First-principles data

[r2SCAN, of the electrons alone, at long wavelengths] HfZr3O8 [#121]: double refraction = 0.126, refractive index = 2.233
[r2SCAN] Rb8IrSi45 [#115]: bulk modulus K = 77 GPa
[r2SCAN] Tl7Sc9O24 [P-1], (1-31) surface: surface formation energy = 0.85 J/m^2
[r2SCAN] Heusler Fe2VSi: shear modulus G = 131 GPa, Young's modulus = 325 GPa
[r2SCAN] KAl3Si2F18 [#164]: density ρ = 2.30 g/cm^3, E_hull (compound itself excluded from the hull) = 37 meV per atom, cohesive energy per atom = 5.13 eV atom⁻¹
[HSE06] Ba2TeS [#166]: calculated smallest valence-to-conduction band separation at the same k-point = 2.72 eV, calculated fundamental gap including spin–orbit effects = 2.10 eV, density ρ = 4.75 g/cm^3, E_hull (compound itself excluded from the hull) = 32 meV per atom
[HSE06+D3] TiCl2 (titanium(II) chloride) [#194]: calculated smallest valence-to-conduction band separation at the same k-point = 1.52 eV, density ρ = 3.34 g/cm^3, E_hull (compound itself excluded from the hull) = 82 meV per atom; vs measured: TiCl2 (C6, P-3m1): density 3.13 g/cm³
[r2SCAN] V4Mn5Co [#12]: calculated Eg = 0.00 eV